Calculated properties

HSE06 hybrid DFT run on disilicon dinitride oxide (Si2N2O) (Cmc21), V_O–V_Si complex, charge -1, spin 1/2, about C1 symmetry, nucleus: Si with 1 O at 1.64 Å and 3 N at 1.69 to 1.76 Å, 1.69 Å from the atom with the most spin finished: ∫(ρ↑ − ρ↓) dV over the atom's Voronoi cell = 0.007 electrons, s-orbital spin population in the atom's PAW sphere = -0.004 electrons, net p-electron spin within the atom's projector augmented-wave sphere = -0.005 electrons, d-projected spin magnetization within the atom's PAW sphere = 0.010 electrons
r²SCAN on HSE06 geometries run on diamond cubic silicon (Fd-3m), C_Si–N_i complex, charge 0, spin 1/2, about C1 symmetry, nucleus: Si with 1 N at 1.73 Å, 1 C at 1.91 Å and 1 Si at 2.37 Å, with the most spin finished: ∫(ρ↑ − ρ↓) dV over the atom's Voronoi cell = 0.409 electrons
r²SCAN on HSE06 geometries run on carbon (C) (Fd-3m), Ti_C, charge -1, spin 1/2, about D2d symmetry, nucleus: C with 4 C at 1.54 to 1.56 Å, 2.95 Å from the atom with the most spin, mean of 8 alike finished: ∫(ρ↑ − ρ↓) dV over the atom's Voronoi cell = 0.004 electrons
DD-PBE0 on HSE06 geometries run on 4H-SiC (P63mc), Ti on Si's site next to a vacancy of Si, 4H polytype, charge -3, spin 1/2, on the hexagonal site of Si and the quasi-cubic site of Si, about C1 symmetry, nucleus: C with 3 Si at 1.80 to 1.82 Å, 3.37 Å from the atom with the most spin finished: ∫(ρ↑ − ρ↓) dV over the atom's Voronoi cell = 0.071 electrons
HSE06 hybrid DFT run on monoclinic hafnia (P21/c), C_O–C_O complex, charge -1, spin 1/2, on the O site with 4 Hf at a mean 2.20 Å and the O site with 3 Hf at a mean 2.08 Å, about C1 symmetry, nucleus: Hf with 5 O at 2.03 to 2.46 Å and 2 C at 2.12 to 2.17 Å, 2.17 Å from the atom with the most spin finished: ∫(ρ↑ − ρ↓) dV over the atom's Voronoi cell = 0.013 electrons, d-projected spin magnetization within the atom's PAW sphere = 0.009 electrons
PBEsol on HSE06 geometries run on hafnium silicate (HfSiO4) (I41/amd), Ge_Hf, charge -1, spin 1/2, about C2v symmetry, nucleus: Si with 4 O at 1.62 to 1.63 Å, 3.5 Å from the atom with the most spin, mean of 2 alike (remark: this charge is never the stable one) finished: ∫(ρ↑ − ρ↓) dV over the atom's Voronoi cell = 0.007 electrons
r²SCAN on HSE06 geometries run on diamond-cubic germanium, Ge_i, at the measured lattice, charge +1, spin 1/2, about Cs symmetry, nucleus: Ge with 4 Ge at 2.41 to 2.55 Å, part of the defect and with the most spin (remark: this charge is never the stable one) finished: ∫(ρ↑ − ρ↓) dV over the atom's Voronoi cell = 0.380 electrons
HSE06 hybrid DFT run on α-aluminum oxide (R-3c), F_O–H_i complex, charge +1, spin 1/2, about C1 symmetry, nucleus: F with 4 Al at 1.93 to 2.20 Å and 1 H at 2.01 Å, part of the defect, 2.01 Å from the atom with the most spin (remark: this charge is never the stable one) finished: ∫(ρ↑ − ρ↓) dV over the atom's Voronoi cell = 0.031 electrons, s-orbital spin population in the atom's PAW sphere = 0.003 electrons, net p-electron spin within the atom's projector augmented-wave sphere = 0.023 electrons